{"compound": "P on Si's site with added H near the interface of SiO2 on Si(001) (model 3)", "system": "7.7 Å into the Si from interface 1", "method": "HSE06", "remark": "one site in one model; the passivant doesn't stay bonded at the defect; not checked against measurements", "energy gained on trapping H from an interstitial site 8.3 Å deep in the Si with EF at Si midgap [eV]": 0.29, "binding energy EB in the n-type limit (EF at the Si CBM, reference: H interstitial 8.3 Å into the Si, positive means bound) [eV]": 0.63}